Calculated properties

InBNAs in R3m, on the lattice of InBNP by DFT (PBE) → min. optical phonon freq. at Γ (imag. as negative) 102.0 cm⁻¹
boron nitride (BN) in P6_3/mmc by GFN1-xTB (tight binding) → min. optical phonon freq. at Γ (imag. as negative) 18.27 cm⁻¹
TaVS5 in I4mm by DFT-LDA → min. optical phonon freq. at Γ (imag. as negative) -61.49 cm⁻¹
IrAl2 in P4/mmm, +1.5% uniaxial strain along [110], other dimensions held by MACE-MPA-0 (machine-learned potential) → min. optical phonon freq. at Γ (imag. as negative) 150.9 cm⁻¹
indium nitride (InN) by TPSS → min. optical phonon freq. at Γ (imag. as negative) 80.33 cm⁻¹
SnPbSi14 in P-42m, on the lattice of SnGeSi14 by PET-OMat-S (machine-learned potential) → min. optical phonon freq. at Γ (imag. as negative) 61.46 cm⁻¹
cesium lithium chromate (CsLiCrO4) in F-43m by AM05 → min. optical phonon freq. at Γ (imag. as negative) -68.65 cm⁻¹
CdGeNSb in P3m1 by DFT (PBE) → min. optical phonon freq. at Γ (imag. as negative) 57.46 cm⁻¹
Cu3Au-type Pt3Zn by SevenNet-l3i5 (machine-learned potential) → min. optical phonon freq. at Γ (imag. as negative) 93.83 cm⁻¹
ZrGeCSi in P3m1 by PET-OMAD-S (machine-learned potential) → min. optical phonon freq. at Γ (imag. as negative) 126.4 cm⁻¹
tetragonal YC2 in I4/mmm by DFT (PBEsol) → min. optical phonon freq. at Γ (imag. as negative) 339.5 cm⁻¹
B20 cobalt monosilicide in P2_13, -4.5% biaxial strain in the (001) plane, other dimensions held by DFT (PBEsol) → min. optical phonon freq. at Γ (imag. as negative) 228.1 cm⁻¹
HfTaSe4 in P2/m, +2.4% biaxial strain in the (100) plane, other dimensions held by PBE+D3(BJ) → min. optical phonon freq. at Γ (imag. as negative) 70.46 cm⁻¹
Pb7S2Se5 in C2/m by PET-MAD-S 1.6 (machine-learned potential) → min. optical phonon freq. at Γ (imag. as negative) 30.38 cm⁻¹
tetragonal PTO, -1.5% biaxial strain in the (100) plane by DFT (PBEsol) → min. optical phonon freq. at Γ (imag. as negative) 77.22 cm⁻¹
TiIrGe2 in Pmn2_1 by PET-OMat-S (machine-learned potential) → min. optical phonon freq. at Γ (imag. as negative) 67.85 cm⁻¹
rubidium tetrachloroplatinate (Rb2PtCl4) in P4/mmm by DFT (PBE) → min. optical phonon freq. at Γ (imag. as negative) 56.80 cm⁻¹
CdHgZn2Te4 in Cm by Stillinger-Weber (force field) → min. optical phonon freq. at Γ (imag. as negative) 47.72 cm⁻¹
ordered Sn0.5Ge0.5Te in Cm by revPBE → min. optical phonon freq. at Γ (imag. as negative) 60.28 cm⁻¹
ZnSn2PbO4 in I4mm by SevenNet-l3i5 (machine-learned potential) → min. optical phonon freq. at Γ (imag. as negative) 30.82 cm⁻¹
HgInGaTe4 in I-4 by r2SCAN meta-GGA → min. optical phonon freq. at Γ (imag. as negative) 39.14 cm⁻¹
Si7Ge4Sn3 in Cm by GFN1-xTB (tight binding) → min. optical phonon freq. at Γ (imag. as negative) 37.00 cm⁻¹
Ga3In2PAs4 in R3m by PET-OMat-S (machine-learned potential) → min. optical phonon freq. at Γ (imag. as negative) 34.02 cm⁻¹
molybdenum diselenide (MoSe2), nanosheet by revPBE+SOC → min. optical phonon freq. at Γ (imag. as negative) 160.0 cm⁻¹